{"compound": "a bilayer of BiTeI (Te-Bi-I from the bottom) in AbC BaC stacking", "system": "sites lettered from the bottom, anions in capitals", "method": "HSE06-D3(BJ) on r2SCAN+rVV10 geometries", "remark": "not checked against measurements", "out-of-plane potential difference (top minus bottom, in vacuum) [mV]": -926.2}